DFT results

| crystal | case | method | remark | result |
|---|---|---|---|---|
| monolayer GaS on a polar monolayer of CuBiP2S6 | √3×√3 on 1×1 cells, rotated by 30°, the polar layer strained to fit, as the polar layer's dipole switches from away from GaS to toward it | rev-vdW-DF2 | not checked against measurements | change in energy -0.84 meV/Å²; change in the electrostatic potential step (vacuum above minus below) 0.583 V; change in the mean electrostatic potential at GaS's atoms relative to the polar layer's 0.320 V |
| ML BN atop polar ML CuBiP2Se6 | polar layer strained to fit √7×√7 on 1×1 cells rotated by 19°, upon reversing its dipole from pointing away from BN to pointing toward it | optB86b-vdW | not checked against measurements; sensitive to the choice of valence shells | change in energy -0.74 meV/Å² |
| single PtS2 sheet on a polar monolayer Ga2Te3 substrate of the α-In2Se3 structure type | 2×2 on √3×√3R30° supercell, mismatch taken by the polar layer, difference toward-PtS2 minus away-from-PtS2 dipole | r²SCAN+rVV10 | not checked against measurements; rough, as the gap is nearly or fully closed | change in energy 0.76 meV/Å²; change in the electrostatic potential step (vacuum above minus below) 1.681 V; change in the mean electrostatic potential at PtS2's atoms relative to the polar layer's 0.803 V |